Simulation summary

At the r2SCAN+rVV10 level, the band of the O-H stretch of hydrogen-bonded OH bonded to Ga and In (one mode per cell) at the reacting site before the step O-H* + O-MoO2Cl* → (O)2MoO2* + HCl (earlier: MoO2Cl2 binds at O-H and loses Cl as HCl) on amorphous InGaZnO4 with 6.9 OH/nm² (1.2 nm² supercell) (remark: such values missed their lab check in r2SCAN+rVV10; one small patch, and a learned potential made the glass; rough for a hydrogen-bonded group) shows a Morse-estimated fundamental ν01 of 3115 cm^-1.
According to r²SCAN, Mg at the Σ5 (001) twist grain boundary in fcc Rh (1.38 solute atoms per nm²) (remark: this method missed its lab check) has an E_seg at the most stable site (reference: most stable site in bulk Rh, negative = bound) of -0.42 eV.
At the HSE06 level, Al-site Mg complexed with O-site F in theta-alumina (charge +1, spin 1/2, on the O site with 3 Al at a mean 1.83 Å and the Al site with 6 O at a mean 1.93 Å, about C1 symmetry, nucleus: Mg with 5 O at 1.93 to 2.10 Å and 1 F at 2.13 Å, part of the defect, 2.1 Å from the atom with the most spin) (remark: HSE06, which gave the structure, may spread the hole too far; the isotropic part lacks core polarization) shows a ²⁵Mg principal hyperfine coupling constant of smallest magnitude of 1.54 MHz, a ²⁵Mg HFC principal component Aii (middle in magnitude) of 2.32 MHz and a ²⁵Mg HFC principal component Aii (largest in magnitude) of 2.35 MHz.
According to HSE06 on r2SCAN geometries, an O atom (bonded to 1 In and 2 Ga; 3.51 Å from the defect) at an O vacancy (charge +2; the missing O was bonded to 2 In and 2 Ga; nearest metals Ga at 2.0 Å, Ga at 2.1 Å, In at 2.4 Å, In at 2.5 Å and Ga at 3.2 Å) in amorphous In-Ga mixed oxide with a molar In-to-Ga ratio of 1:1 (remark: such values missed their lab check; a learned potential made the glass) has a ¹⁷O quadrupole coupling C_Q (eQV_zz/h) of 4.37 MHz.
At the transition-state theory with Eckart tunneling on ωB97M-V//ωB97X-D3(BJ) level, the gas-phase insertion TaH3Cp2 + GeH2 → TaH2(GeH3)Cp2 (remark: this method missed its lab check on rates; in ωB97M-V at 300 °C it's limited by collisions, so only an upper bound; overstated, as the saddle lies below the reactants; may be far slower at low pressure) shows a log₁₀[k∞(100 °C)/(cm³ molec⁻¹ s⁻¹)] of -9.5, a log₁₀[k∞(200 °C)/(cm³ molec⁻¹ s⁻¹)] of -9.5, a log₁₀[k∞(300 °C)/(cm³ molec⁻¹ s⁻¹)] of -9.5 and a log₁₀[k∞(400 °C)/(cm³ molec⁻¹ s⁻¹)] of -9.4.
At the ωB97M-V/SMD//B3LYP-D4 level, the aqueous cleavage of the Si-Si bond of SiF2-Si on an edge of a ten-atom cage cut from silicon and capped with H, as on a (100) face (a cluster model of silicon) by OH⁻ with N(CH3)4⁺ (3 further explicit waters, etchant at 1 mol/L, its parts already together, associative path) (remark: this method missed its lab check; no saddle was found, so a constrained structure stands in for it) shows a relative electronic energy of TS1 (Si–O formation and H transfer, separated reactants set to zero) of -29.2 kJ mol⁻¹.
At the RPBE on r2SCAN geometries level, Bi diffusion by exchange with a vacancy in Ni2Al3 (P-3m1) (Al-site substitutional–vacancy pair, vacancy also on the Al site) (remark: the same calculation in r2SCAN missed its lab check; an upper bound) shows an activation energy of diffusion at a fixed vacancy concentration of 0.56 eV.
At the harmonic transition-state theory on r2SCAN+rVV10//rev-vdW-DF2 level, the reaction WOCl4* + Si* → WOCl3* + SiCl* on Si-terminated tetragonal WSi2(112) precovered with 12.1 O per nm² (1.24 nm² cell) (remark: the same calculation in rev-vdW-DF2 missed its lab check on clean surfaces' barriers; the surface itself rearranges; it may split as it lands; the layer rearranges into a higher form than its reference, and a lower one may exist; the barrier may be far too high, as the path may not begin at the reactant's lowest pose; may include a further rebuilding of the surface; a lower path may have been missed) shows a log10 k_fwd (s⁻¹ per site, unit coverages) at 200 °C of -44.8, a log10 k_fwd (s⁻¹ per site, unit coverages) at 300 °C of -34.8 and a log10 k_fwd (s⁻¹ per site, unit coverages) at 400 °C of -27.8.
At the r2SCAN on HSE06 geometries level, Sc on Si's site next to interstitial F in 4H-SiC (P63mc) (4H polytype, charge -1, spin 1/2, on the quasi-cubic site of Si, about C1 symmetry, nucleus: C with 3 Si at 1.81 to 1.92 Å and 1 Sc at 2.26 Å, with the most spin) (remark: this charge is never the stable one; in a test radical the isotropic part was over 25% off the all-electron value) shows an isotropic HFCC for ¹³C of 101 MHz and a ¹³C anisotropic hyperfine parameter b (A∥ = a + 2b) of 56.3 MHz.
At the transition-state theory on HSE06-D3(BJ)//r2SCAN+rVV10 level, the etch step (*Ge)2Ge(OH)2 + HF(g) → (*Ge)GeF(OH)2 + *GeH (HF breaking the Ge-Ge back bond; once the site has reacted with 1 H2O) on Ge(111):H (1 H per top Ge) (1.25 nm² supercell) (remark: r2SCAN+rVV10 missed its lab check on barriers; a higher saddle may lie on the way) shows a log10(r/s⁻¹) for barrier crossing per vacant site from the gas at 1 Torr and 25 °C of -19.2, a log10(r/s⁻¹) for barrier crossing per vacant site from the gas at 1 Torr and 250 °C of -9.9, a log10(r/s⁻¹) for barrier crossing per vacant site from the gas at 1 Torr and 600 °C of -4.8, a log10 k (k in s⁻¹, reaction from the adsorbed state, 25 °C) of -17.8, a log10 k (k in s⁻¹, reaction from the adsorbed state, 250 °C) of -4.6 and a log10 k (k in s⁻¹, reaction from the adsorbed state, 600 °C) of 2.5.
According to r2SCAN+rVV10, a shorted metal-ferroelectric-metal structure of Pca2_1 Hf0.5Zr0.5O2(001) with Ti-terminated TiN(111) as top and bottom electrodes (8 cation planes thick, ordered alloy, rock-salt TiN strained to fit the film, abrupt single-domain model, polarization counted from cubic fluorite, with W in place of the metal of the electrode's first plane at its top interface, polarized toward the top interface, planes counted from the interface that the polarization points away from) (remark: not checked against measurements) has a g(EF) for cation layer 1 of 0.18 per eV per cation, a g(EF) for cation layer 2 of 0.0083 per eV per cation, a g(EF) for cation layer 3 of 0.00097 per eV per cation, a g(EF) for cation layer 4 of 7.8e-05 per eV per cation, a g(EF) for cation layer 5 of 2.8e-05 per eV per cation and a g(EF) for cation layer 6 of 0.00029 per eV per cation.
At the r2SCAN on HSE06 geometries level, Ga-site Zn complexed with Ga-site Al in alpha-gallium nitride (charge 0, spin 1/2, about C1 symmetry, nucleus: Ga with 4 N at 1.95 Å, 5.04 Å from the atom with the most spin) shows a local spin population from Voronoi analysis of 0.002 electrons.
According to HSE06, Cu in an interstitial position complexed with Si-site Sn in low quartz (silica) (charge 0, spin 1/2, about C1 symmetry, nucleus: O with 1 Si at 1.60 Å and 1 Sn at 1.96 Å, 1.96 Å from the atom with the most spin) (remark: this charge is never the stable one) has an isotropic ¹⁷O hyperfine constant A_iso of -73.7 MHz, an electron–nuclear dipolar coupling constant T for ¹⁷O (A∥ = A_iso + 2T) of -17.4 MHz, a CQ(¹⁷O) of -4.34 MHz, a quadrupolar asymmetry parameter ηQ of 0.83, a local spin population from Voronoi analysis of 0.102 electrons and a spin-up minus spin-down s occupation in the atom's PAW sphere of 0.009 electrons.
At the rev-vdW-DF2//r2SCAN+rVV10 level, the reaction Ti(NMe2)4 → Ti(NMe2)3* + NMe2* (dissociative adsorption) on bare Ta(110) (1.23 nm² cell) (remark: not checked against measurements) shows a product energy referenced to the separated reactants, at the energetically preferred site found of -3.21 eV.
At the HISS level, a trivalent germanium defect bonded to three oxygen atoms near the boundary between nitrided GeO2 and (001) germanium (5.1 Å into the amorphous GeO2 from interface 1, total charge 0, reaction: Ge• + HF → Ge-F + H) (remark: one path at one site in one model; the released atom ends up bonded, not free; an end point may not be fully relaxed; more than one step, with one saddle converged; not checked against measurements) shows a transition-state energy relative to the isolated neutral dangling bond and gas-phase HF of 1.58 eV.
According to PBEsol on HSE06 geometries, O-site N complexed with Hf-site Al in HZO (HfZrO4) (Pc) (ferroelectric orthorhombic phase with alternating (001) planes of Hf and Zr, q = +1, S = 1/2, at the O site neighboring 2 Hf and 1 Zr at 2.11 Å on average, near-C1 symmetry) has a net unpaired spin on all aluminum atoms combined of 0.00 electrons, a net unpaired spin on all hafnium atoms combined of 0.01 electrons, a net unpaired spin on all nitrogen atoms combined of 0.75 electrons, a net unpaired spin on all oxygen atoms combined of 0.24 electrons and a net unpaired spin on all zirconium atoms combined of 0.01 electrons.
At the ωB97M-V/SMD//B3LYP-D4 level, the scission of the Si-N bond of Si(OH)3-NH2 (a Si3N4 model cluster) by HF2⁻ in aqueous solution (no added explicit waters, c(etchant) = 1 mol dm⁻³, via an associative pathway) (remark: this method missed its lab check; with so few waters the separated reactants lie too high, so the etchant seems too reactive) shows an electronic energy of the product complex relative to the isolated reactants of -89.9 kJ mol⁻¹.
According to r2SCAN+rVV10//rev-vdW-DF2, AlH(CH3)2 adsorbed on Al/Ni-terminated NiAl(110) precovered with 1.2 iPr-dad per nm² (1.64 nm² cell, iPr-dad: 1,4-diisopropyl-1,4-diazabutadiene) (remark: the same calculation in rev-vdW-DF2 missed its lab check on clean surfaces) has an adsorption energy E_ads (negative = bound) of -2.13 eV.
According to r2SCAN ΔSCF on r2SCAN+rVV10 geometries, a Hf atom (in C12H27HfO3; bonded to 3 O, and to 2 O of the surface) of reacted Hf(OtBu)4 (split into C12H27HfO3 (on O) and C4H9O (on Mo)) on Mo(110) slab with a p(2×1) array of O adatoms in threefold-coordinated hollows (½ monolayer) (at a coverage of 0.55/nm²) (remark: its lab check passed, but had no case like this; its calibration, in a metal, may not carry over; other products may be lower; less sure for a transition metal in a compound) has a Hf 4f7/2 core-level binding energy relative to EF (calibrated against one experimental peak) of 15.95 eV.
At the r2SCAN+rVV10 level, the reaction PH3(g) → PH2* + H* (dissociative adsorption; PH2 goes to the Ga atom and H to the As atom) at two bonded surface atoms (bare Ga and bare As) on clean GaAs(110), strained by −1.5% in its plane (1.31 nm² cell) shows a ΔE_ZPE of the intrinsic activation barrier (adsorbed state → TS) of -0.12 eV, a change in the transition-state energy on including ZPE, versus separated reactants of -0.04 eV, a ZPE contribution to the adsorption energy of the precursor state before reaction of 0.08 eV and a difference in zero-point energy between the product and the separated reactants (product minus reactants) of 0.03 eV.
According to rev-vdW-DF2, atomic Ru adsorbed on Ru(0001) precovered with 3.9 CO per nm² (1.02 nm² surface supercell) has a shortest bond from adsorbate Ru to surface Ru of 2.37 Å.
At the RPBE//r2SCAN+rVV10 level, the removal of one surface atom as SiH3(g) on H-covered buckled-dimer Si0.5Ge0.5(100)-p(2×2) (13.1 H per nm², starting from the bare surface) (surface unit cell of 1.23 nm²) (remark: not checked against measurements; a rebuilt layer, which a real surface needn't reach; an upper bound; one random arrangement of the alloy) shows a removal energy at the easiest site found, with any ligands taken from the surface of 2.38 eV.
At the r2SCAN on r2SCAN+rVV10 geometries level, an O atom (in C6H14O3V; bonded to C and V, and to Hf of the surface; one of 2 alike) of the adsorbed product of the step O-H* + VO(OiPr)3 → O-VO(OiPr)2* + iPrOH on hydroxylated m-HfO2(-111) slab with 2.3 singly coordinated and 2.3 bridge-bonded OH groups per nm² of surface (at a coverage of 0.76/nm²) (remark: the product may have lower forms) shows an atoms-in-molecules (AIM) charge on O in the ground state of -1.15 e, a Bader atomic charge q(O) in the core-hole final state, hole charge counted of -0.72 e, an adsorbate's uptake of Bader electrons in response to core ionisation (overstates the charge transfer) of 0.26 and a full span of initial-state O 1s XPS shifts within the set of like atoms (highest − lowest) of 0.13 eV.
According to PBE0-D3(BJ)//ωB97X-D3(BJ), the reactant complex of the gas-phase ligand exchange BHBr2 + BH3 → BH2Br + BH2Br (multiplicity = 1) (remark: not checked against measurements) has an enthalpy relative to the separated reactants at 298 K of -124.1 kJ mol⁻¹.
According to RPBE//rev-vdW-DF2, the reaction Al(C2H5)3Cl* → Al(C2H5)2Cl* + C2H5* on Al/Cu-terminated θ-CuAl2(101) (remark: an earlier saddle may be higher; only an estimate, as no saddle converged) has a forward barrier Ea,fwd, referenced to the adsorbed reactant of 0.05 eV.
At the r2SCAN ΔSCF on r2SCAN+rVV10 geometries level, a surface Pt atom (bonded to H and 9 Pt; level with the adsorbate-free surface's top heavy atom; one of 4 alike) beside the adsorbed product of the step H2 → H* + H* (H2 dissociates at a bond to H) on pristine platinum (111) substrate (at a coverage of 0.94/nm²) (remark: the program warned about the relaxation's electronic state; the product may have lower forms) shows a Pt 4f7/2 core-level binding energy relative to EF (calibrated against one experimental peak) of 70.86 eV, a Pt 4f7/2 chemical shift referenced to the substrate's own Pt 4f7/2 line of -0.21 eV, a Pt 4f7/2 CLS in the initial-state approximation, relative to the substrate peak of -0.41 eV and a final-state contribution to the Pt 4f7/2 core-level shift relative to the substrate peak of 0.20 eV.
At the PBE0-D3(BJ)/SMD//B3LYP-D4 level, the aqueous cleavage of the Si-O bond of Si(CH3)2-O in the ring Si(CH3)2O(SiH2O) (a cluster model of a low-k organosilicate) by water (helped by H3PO4) (with 3 extra explicit water molecules and 1 M etchant, via an associative route) (remark: this method missed its lab check; a structure keeps a stray imaginary mode) shows a Gibbs free energy of the product complex relative to the separated reactants at 25 °C of -81.6 kJ mol⁻¹.
At the r2SCAN+rVV10 level, vacancy-compensated Tm-doped Pca2₁ HfO2, Tm on 6.25% of cation sites and vacancies on 1.56% of O sites (zero pressure, one Hf30Tm2O63 SQS) (remark: not checked against measurements) shows an a of 5.242 Å, a b of 5.031 Å and a c-axis length of 5.070 Å.
At the HSE06 ΔSCF on r2SCAN+rVV10 geometries level, a C atom (bonded to H and 2 C; one of 4 alike) of intact adsorbed HfCp2Cl2 on OH-terminated m-ZrO2(-111) (4.5 bridging OH nm⁻²) (at a coverage of 0.75/nm²) (remark: its lab check passed, but had no case like this; partly dissociated, with a bond stretched by over 18%; at best metastable, as a reacted form is lower; a bond of the surface opens) shows a BE(C 1s) relative to E_vac of the surface prior to adsorption (single-line experimental calibration) of 288.29 eV.
At the r2SCAN on HSE06 geometries level, N on a lattice site complexed with Mg on a lattice site in cubic diamond (carbon) (charge 0, spin 1/2, about Cs symmetry, nucleus: C with 3 C at 1.48 to 1.49 Å and 1 Mg at 1.87 Å, with the most spin) (remark: in a test radical the isotropic part was over 25% off the all-electron value) shows an isotropic HFCC for ¹³C of 85.9 MHz and a ¹³C anisotropic hyperfine parameter b (A∥ = a + 2b) of 55.9 MHz.
According to HSE06 ΔSCF on r2SCAN geometries, a Zn atom (with a share of the trapped electrons; neighbours O at 1.91, 1.97 and 2.25 Å; nearest metal Zn at 2.49 Å; 4.9 Å from the defect) at interstitial H (charge -1; as a hydroxyl; nearest metals Zn at 2.5 Å, Zn at 2.5 Å, Zn at 2.8 Å, Zn at 2.9 Å and Ga at 3.0 Å) in amorphous Ga-Zn mixed oxide with a molar Ga-to-Zn ratio of 1:5 (remark: not checked against measurements; a learned potential made the glass; metals trap two of the electrons, and in HSE06 such forms are almost never as stable as charge +1; includes a lasting rearrangement of the glass; without the cell's charged background, about 0.2 eV higher per unit of positive charge) has a zinc 2p core-level binding energy minus its mean value in the film without defects of 0.17 eV.
At the HSE06 on r2SCAN geometries level, an O atom (bonded to 1 In and 3 Zn; 3.40 Å from the defect) at an O vacancy holding two H (charge +2; as one H on metal and a hydroxyl; the missing O was bonded to 1 In and 2 Zn; nearest metals Zn at 1.9 Å, Zn at 2.0 Å, In at 2.2 Å, Zn at 2.7 Å and Zn at 3.1 Å) in amorphous In-Ga-Zn oxide (In:Ga:Zn = 5:1:6) (remark: such values missed their lab check; a learned potential made the glass) shows a ¹⁷O quadrupole coupling C_Q (eQV_zz/h) of 2.20 MHz.